{"formula": "near-interface Si dangling bond (back bonds: 2 Si, 1 O) in a HfO2/SiO2/Si(001) stack", "case": "0.6 Å into the Si from interface 1, the upper (001) face of Si against SiO2, total charge +1, reaction: Si-H → bare Si + H in a nearby bond", "xc": "HISS", "remark": "one path at one site in one model; the same calculation in HSE06 missed its lab check", "E_‡ relative to the neutral passivated site and a separate hole at the Si VBM [eV]": 2.45}